Compound, Space group, Functional, Result
cuprostibite (dicopper antimonide), -, r2SCAN, Cu 3d PDOS at E_F (states/eV/Cu atom) 0.097; Sb 5s PDOS at E_F (states/eV/Sb atom) 0.029; Sb 5p PDOS at E_F (states/eV/Sb atom) 0.47
In3Mo4Zr2C3, "C2/c, #15", r2SCAN, Zr 4d PDOS at E_F (states/eV/Zr atom) 0.44; Mo 4d PDOS at E_F (states/eV/Mo atom) 0.98; In 5s PDOS at E_F (states/eV/In atom) 0.034; In 5p PDOS at E_F (states/eV/In atom) 0.17; C 2p PDOS at E_F (states/eV/C atom) 0.11
Cu3RuS4, I-42m, r2SCAN, Cu 3d PDOS at E_F (states/eV/Cu atom) 0.22; Ru 4d PDOS at E_F (states/eV/Ru atom) 0.94; S 3p PDOS at E_F (states/eV/S atom) 0.30
Zr2Ru5SiB2, P4/mbm, r2SCAN, Zr 4d PDOS at E_F (states/eV/Zr atom) 0.32; Ru 4d PDOS at E_F (states/eV/Ru atom) 0.43; Si 3p PDOS at E_F (states/eV/Si atom) 0.12; B 2p PDOS at E_F (states/eV/B atom) 0.082